{"compound": "S₂Br₂", "space_group": "Aea2, No. 41", "method": "HSE06", "computed bandgap energy [eV]": 3.28}
{"compound": "AuVO4", "space_group": "P42/m", "method": "PBE", "computed bandgap energy [eV]": 0.57}